We ran LDA on Pb$_3$SnS$_4$ (Pm-3m) and found that its G$_{Hill}$ is 34.48 GPa, its modulus of elasticity (Hill average) is 88.07 GPa, its elastic tensor component C$_{11}$ is 167.0 GPa, its elastic tensor component C$_{12}$ is 15.33 GPa, its elastic tensor component C$_{44}$ is 19.04 GPa and its Hill-averaged Poisson ratio is 0.277.
When Ba$_5$Se$_4$Te (I4/m) is calculated with PET-OMAD-S+D3(BJ) (machine-learned potential), the G$_{Hill}$ is 20.90 GPa, the modulus of elasticity (Hill average) is 53.54 GPa, the elastic tensor component C$_{11}$ is 89.63 GPa, the elastic tensor component C$_{12}$ is 22.79 GPa, the elastic tensor component C$_{13}$ is 10.24 GPa and the elastic tensor component C$_{33}$ is 100.8 GPa.
We ran PET-MAD-S 1.6 (machine-learned potential) on Hf4GaGeSi2 (P-6m2) and found that its G$_{Hill}$ is 44.36 GPa, its modulus of elasticity (Hill average) is 117.0 GPa, its elastic tensor component C$_{11}$ is 131.8 GPa, its elastic tensor component C$_{12}$ is 87.05 GPa, its elastic tensor component C$_{13}$ is 92.88 GPa and its elastic tensor component C$_{33}$ is 165.6 GPa.
We ran SevenNet-0 (machine-learned potential) on LaY4LuO9 (Cm) and found that its G$_{Hill}$ is 54.03 GPa, its modulus of elasticity (Hill average) is 142.7 GPa, its Hill-averaged Poisson ratio is 0.320, its longitudinal wave speed c$_L$ in a polycrystal is 5.704 km s⁻¹, its polycrystalline transverse sound velocity is 2.934 km s⁻¹ and its elastic-constant Debye temperature T$_D$ is 402.6 K.
When In$_2$NbVO$_8$ (P2) is calculated with CHGNet 0.3.0 (machine-learned potential), the G$_{Hill}$ is 28.57 GPa, the modulus of elasticity (Hill average) is 79.58 GPa, the Hill-averaged Poisson ratio is 0.393, the longitudinal wave speed c$_L$ in a polycrystal is 5.306 km s⁻¹, the polycrystalline transverse sound velocity is 2.232 km s⁻¹ and the elastic-constant Debye temperature T$_D$ is 327.3 K.
We ran SevenNet-l3i5 (machine-learned potential) on PbGe$_4$S$_2$Te$_3$ (Cm) and found that its G$_{Hill}$ is 10.95 GPa, its modulus of elasticity (Hill average) is 29.05 GPa, its Hill-averaged Poisson ratio is 0.326, its longitudinal wave speed c$_L$ in a polycrystal is 2.710 km s⁻¹, its polycrystalline transverse sound velocity is 1.377 km s⁻¹ and its elastic-constant Debye temperature T$_D$ is 152.8 K.
When Cd$_3$Zn$_3$S$_2$Te$_4$ (Pm) is calculated with PET-OMat-S+D3(BJ) (machine-learned potential), the G$_{Hill}$ is 17.39 GPa, the modulus of elasticity (Hill average) is 46.55 GPa, the Hill-averaged Poisson ratio is 0.338, the longitudinal wave speed c$_L$ in a polycrystal is 3.609 km s⁻¹, the polycrystalline transverse sound velocity is 1.785 km s⁻¹ and the elastic-constant Debye temperature T$_D$ is 196.2 K.
When CrPd$_2$Ag (P4/mmm) is calculated with PET-OMat-S (machine-learned potential), the G$_{Hill}$ is 56.11 GPa, the modulus of elasticity (Hill average) is 146.4 GPa, the elastic tensor component C$_{11}$ is 179.8 GPa, the elastic tensor component C$_{12}$ is 79.91 GPa, the elastic tensor component C$_{13}$ is 111.3 GPa and the elastic tensor component C$_{33}$ is 163.3 GPa.
When Hf$_2$SnSe$_6$ (P-31m) is calculated with BEEF-vdW, the G$_{Hill}$ is 11.59 GPa, the modulus of elasticity (Hill average) is 29.30 GPa, the elastic tensor component C$_{11}$ is 85.85 GPa, the elastic tensor component C$_{12}$ is 24.34 GPa, the elastic tensor component C$_{13}$ is 4.09 GPa and the elastic tensor component C$_{33}$ is 15.45 GPa.
When Cu7Tl (Fm-3m) is calculated with GFN1-xTB (tight binding), the G$_{Hill}$ is 14.69 GPa, the modulus of elasticity (Hill average) is 40.77 GPa, the elastic tensor component C$_{11}$ is 74.41 GPa, the elastic tensor component C$_{12}$ is 53.36 GPa, the elastic tensor component C$_{44}$ is 18.37 GPa and the Hill-averaged Poisson ratio is 0.388.
When Li2Al2SiS6 (Cc) is calculated with PBEsol, the G$_{Hill}$ is 20.27 GPa, the modulus of elasticity (Hill average) is 50.72 GPa, the Hill-averaged Poisson ratio is 0.251, the longitudinal wave speed c$_L$ in a polycrystal is 5.306 km s⁻¹ and the polycrystalline transverse sound velocity is 3.059 km s⁻¹.
When Sr$_2$Ni$_3$ZnGa$_4$ (P-4m2) is calculated with PET-OMat-S (machine-learned potential), the G$_{Hill}$ is 19.77 GPa, the modulus of elasticity (Hill average) is 54.21 GPa, the elastic tensor component C$_{11}$ is 116.0 GPa, the elastic tensor component C$_{12}$ is 29.32 GPa, the elastic tensor component C$_{13}$ is 63.96 GPa and the elastic tensor component C$_{33}$ is 84.91 GPa.